DFT results

| Compound | System | Theory | Remark | ¹³⁹La isotropic hyperfine coupling constant [MHz] | Anisotropic ¹³⁹La hyperfine coupling constant b (A∥ = a + 2b) [MHz] |
|---|---|---|---|---|---|
| hexagonal lanthanum sesquioxide | oxygen vacancy, charge -1, spin 1/2, on the O site with 6 La at a mean 2.73 Å, about C3v symmetry, nucleus: La with 6 O at 2.34 to 2.73 Å, 6.13 Å from the atom with the most spin, mean of 3 alike | PBEsol on HSE06 geometries | hardly checked against measurements for such a metal; this charge is never the stable one; the defect's images may have set the spin's place; the orbital term is left out, and may be large; the isotropic part lacks core polarization | -6.39 | -0.58 |